First-principles data

We ran rev-vdW-DF2 on the dissociation of adsorbed RhCl(PF3)2 into adsorbed Rh(PF3)2 and Cl on Al-precovered Rh(211) (5.6 Al atoms per nm²) (cell cross-section 1.78 nm^2) (remark: this method missed its lab check on clean surfaces' barriers) and found that its transition-state energy referenced to the vapor-phase reactant is -3.87 eV.

When the reaction Ir(MeCp)(chd)* → Ir(MeCp)* + chd* on Ir(211) precovered with 7.7 O per nm² (1.82 nm² cell, chd: 1,3-cyclohexadiene) is calculated with RPBE//rev-vdW-DF2 (remark: the barrier may be far too high, as the path may not begin at the reactant's lowest pose; any barrier to entering the layer is left out; DFT didn't follow the whole path; the top lies below the separated reactants or products), the transition-state energy referenced to the vapor-phase reactant is 0.40 eV.

When the reaction Mo(CH2CHCH2)Cp(CO)2* → Mo(CH2CCH2)Cp(CO)2* + H* on Mo(321) precovered with 10.8 O per nm² (surface cell area 1.67 nm²) is calculated with rev-vdW-DF2 (remark: this method missed its lab check on clean surfaces' barriers), the transition-state energy referenced to the vapor-phase reactant is 0.40 eV.

When the reaction Ru(CH2CHCHCH2)(PhEt)* → Ru(CH2CHCHCH2)* + PhEt* on Ru(10-15) precovered with 5.9 NH per nm² (1.69 nm² cell, PhEt: ethylbenzene) is calculated with r²SCAN+rVV10//rev-vdW-DF2 (remark: the same calculation in rev-vdW-DF2 missed its lab check on clean surfaces' barriers; the barrier may be far too high, as the path may not begin at the reactant's lowest pose; the layer rearranges into a higher form than its reference, and a lower one may exist; the search may have missed a lower arrangement of the layer), the transition-state energy referenced to the vapor-phase reactant is -2.15 eV.